transition-state theory on rev-vdW-DF2//r2SCAN+rVV10 (no better than guessing on published processes) run on bare Si(100), with buckled dimers (p(2×2)) versus amorphous Si2N2O with 1.7 NH2, 3.4 OH and 3.4 NH per nm², initial uptake of GeCl4 with no inhibitor, precursor partial pressure 10 Pa (remark: this method missed its lab check on sticking probabilities; first steps on ideal surfaces, not a film's selectivity; one patch of a glass that a learned potential made; the slab has a lower form; this approach missed its lab check on selectivity; uptake on bare Si may be too low) finished: log₁₀ of the uptake rate on bare Si relative to that on Si2N2O (T = 400 °C) = 4.4, log₁₀ of the uptake rate on bare Si relative to that on Si2N2O (T = 500 °C) = 4.1, log₁₀ of the uptake rate on bare Si relative to that on Si2N2O (T = 600 °C) = 3.8